Calculated properties

compound; symmetry; case; theory; remark; formation energy with Fermi level in mid gap [eV]
Sn2ZnO5; Cmcm, #63; Zn interstitial (Zn_{i}), at the allowed chemical potentials that minimize its formation energy; r2SCAN with HSE06 band edges; further charges may be stable; -1.80